Computed values

- hydroxylated α-cristobalite SiO2(101) (single silanols, 4.9 OH/nm²), band of the O-H stretch of OH bonded to Si (one mode per cell) at the reacting site after the step Ge-O-H* + HfCl4 → Ge-O-HfCl3* + HCl (earlier: GeCl4 binds at O-H and loses Cl as HCl, then H2O replaces the grafted group's Cl with OH, releasing HCl (three times)), 1.6 nm² supercell: r2SCAN+rVV10 (remark: such values missed their lab check in r2SCAN+rVV10; the product may have lower forms) harmonic wavenumber 3823 cm^-1, ν_anh (Morse estimate) 3636 cm^-1, ω_harm (D in place of H) 2784 cm^-1
- diamond (carbon), point defect Zr_{C}, charge +1, spin 1/2, about Cs symmetry, nucleus: C with 4 C at 1.51 to 1.54 Å, 3.61 Å from the atom with the most spin, mean of 2 alike: PBEsol on HSE06 geometries ¹³C isotropic hyperfine parameter a_iso 5.86 MHz, anisotropic ¹³C HFC A_aniso (A∥ = A_iso + 2A_aniso) 1.26 MHz, net spin within the atom's Voronoi cell 0.009 electrons
- β-Si3N4 in P63/m, Y on Si's site, charge -1: HSE06 (partly with r2SCAN force constants) + T-matrix (remark: not checked against measurements; the defect's scattering is probably a little low; a charged defect's resonance can depend on the cell's size; this method makes the pure crystal's conductivity far too high) lowest resonance frequency in phonon scattering from the phase shifts, including broad resonances 2.9 THz
- adsorbed SF6 on a bare monoclinic HfO2 (001) surface, molecular adsorption, coverage 0.95 nm⁻²: r2SCAN+rVV10 (remark: the surface is metastable, as it has a lower form) adsorbate net charge from Bader analysis -0.02 e, adsorption-induced change in vacuum level, ΔE_vac -0.60 eV